Calculated properties

We ran r²SCAN+rVV10 on the band of the Si-H stretch of SiH3 bonded to Si (2 modes per cell) at the reacting site after the step Si2H6(g) → Si2H5* + H* (at two bonded surface atoms (bare Ge and bare Ge)) on otherwise H-terminated Si(110) (A_cell = 1.3 nm²) (remark: not checked against measurements; this method's intensities are noisy on Si and Ge, and weak ones by twofold or more; the product may have lower forms) and found that its IR band intensity per simulation cell (electric field along the surface normal) is 70 km/mol. We ran r²SCAN+rVV10 on the band of the bend of OH bonded to Si (mixed with the motion of the slab's own bonds; Si-O stretch of OH bonded to Si; the 3rd highest in wavenumber of 4 such; one mode per cell) at the reacting site before the step O-H* + SiMe3(NMe2) → O-SiMe2(NMe2)* + CH4 on amorphous SiO2 surface model (OH coverage = 4.1 nm⁻²) (A_cell = 1.5 nm²) (remark: not checked against measurements; one small patch, and a learned potential made the glass; less sure, as it couples to atoms that were held) and found that its IR band intensity per simulation cell (electric field along the surface normal) is 62 km/mol.